formula & symmetry & case & method & remark & surface energy per unit area [J/m^2] \\
\hline
MoTc & P$\bar{3}$m1, no. 164 & (01$\bar{1}$2) facet & r2SCAN+rVV10 & - & 3.4 \\
half-Heusler MgAuSn & - & (331) facet & r2SCAN & - & 0.9 \\
SnWO$_4$ & Pnna, no. 52 & (010) facet & r2SCAN & - & 0.3 \\
Ba$_4$PdP$_2$ & I$\bar{4}$2d, no. 122 & (321) facet & r2SCAN+rVV10 & - & 0.7 \\
TlVCl$_6$ & C2/c, no. 15 & (112) facet & r2SCAN+rVV10 & - & 0.2 \\
InAl$_2$F$_7$ & Pmc2$_1$, no. 26 & (100) facet & r2SCAN & - & 0.1 \\
K$_2$BiIrO$_6$ & Fm$\bar{3}$m, no. 225 & (331) facet & r2SCAN & - & 0.4 \\
MnRh$_2$O$_4$ & Fd$\bar{3}$m, no. 227 & (100) facet & r2SCAN & - & 1.7 \\
Sr$_3$(AsO$_4$)$_2$ & R$\bar{3}$m, no. 166 & (01$\bar{1}$5) facet & r2SCAN & - & 0.8 \\
BaPt$_3$Zn$_2$ & Cmmm, no. 65 & (221) facet & r2SCAN+rVV10 & - & 1.3 \\
LaB3O6 & C2 & (111) surface & r2SCAN & perhaps lowered by a distortion & 1.1 \\
FrPbAt$_3$ & R$\bar{3}$c, no. 167 & (21$\bar{3}$1) facet & r2SCAN+rVV10 & - & 0.2 \\
CdSb$_2$O$_4$ & P4$_2$/mbc, no. 135 & (100) facet & r2SCAN & - & 0.4 \\
CuAuAs2Te2 & Cc & (111) surface & r2SCAN & - & 0.3 \\
TaW$_6$ & R$\bar{3}$m, no. 166 & (10$\bar{1}$0) facet & r2SCAN+D4 & - & 4.0 \\
orthorhombic Ga$_2$Se$_3$ & - & (112) facet & r2SCAN+rVV10 & may be polar & 0.6 \\
Hf$_6$Al$_7$ & R$\bar{3}$m, no. 166 & (11$\bar{2}$6) facet & r2SCAN & - & 2.0 \\
GeSiB$_2$As$_4$O$_{13}$ & P2$_1$, no. 4 & (110) facet & r2SCAN & perhaps lowered by a distortion & 0.5 \\
LaIrSi$_3$ & I4mm, no. 107 & (110) facet & r2SCAN & - & 1.4 \\
C1b MgAgAs & - & (331) facet & r2SCAN & - & 0.5 \\
Cs3AlBi2 & C2/m & (60-5) surface & r2SCAN+rVV10 & - & 0.2 \\
CaSm$_2$Se$_4$ & I$\bar{4}$2d, no. 122 & (213) facet & r2SCAN & perhaps lowered by a distortion & 0.7 \\
Pb$_2$SnGeTe$_4$ & Cm, no. 8 & (101) facet & r2SCAN+rVV10 & - & 0.4 \\
Zr$_6$S & F222, no. 22 & (101) facet & r2SCAN & - & 1.6 \\
MnF2 & Pbcn & (111) surface & r2SCAN & - & 0.6 \\
PbSe$_3$ & P2$_1$/m, no. 11 & (101) facet & r2SCAN+rVV10 & - & 0.2 \\
Ga2SbAs & Pmn21 & (010) surface & r2SCAN+rVV10 & - & 0.7 \\
Sr$_3$LaCu$_2$Al$_2$O$_{10}$ & P2$_1$, no. 4 & (101) facet & r2SCAN & - & 1.2 \\
Li$_{10}$Au$_3$Zn$_4$GaAl$_2$As$_{10}$ & C222, no. 21 & (150) facet & r2SCAN & - & 0.5 \\
CaGe(BO$_3$)$_2$ & R$\bar{3}$, no. 148 & (01$\bar{1}$2) facet & r2SCAN & - & 1.1 \\
L10-ordered MnGa & - & (110) facet & r2SCAN & - & 1.3 \\
TiNiSb2 & P-3m1 & (20-21) surface, no spin & PBEsol & - & 1.1 \\